Calculated properties

crystal  case  theory  remark  electron-impact total ionization cross section (TICS) at 70 eV [Å²]  electron-impact total ionization cross section (TICS) at 100 eV [Å²]  electron-impact total ionization cross section (TICS) at 200 eV [Å²]  electron-impact total ionization cross section (TICS) at 500 eV [Å²]  electron-impact total ionization cross section (TICS) at 1000 eV [Å²]
gaseous NiS  name: nickel monosulfide  binary-encounter-Bethe (BEB) theory on Hartree-Fock orbitals with an ωB97M-V threshold  not checked against measurements  7.25  7.08  5.90  3.77  2.40
gaseous AsCl2(NiPr2)  name: dichloro(diisopropylamino)arsine  binary-encounter-Bethe (BEB) theory on G0W0 levels//ωB97X-D3(BJ)  not checked against measurements  30.5  29.3  22.8  13.1  7.89
gaseous IrHCl  name: chlorohydridoiridium  binary-encounter-Bethe (BEB) theory on G0W0 levels//ωB97X-D3(BJ)  not checked against measurements  11.3  10.9  8.49  4.95  2.99
gaseous MoMeCl3  name: trichloro(methyl)molybdenum  binary-encounter-Bethe (BEB) theory on G0W0 levels//ωB97X-D3(BJ)  not checked against measurements  18.6  17.9  13.9  8.04  4.83